Simulation summary

Task: estimate the GGA-PBEsol result for RbAuI<sub>2</sub>Br [P-1].
Answer: bulk modulus B 13 GPa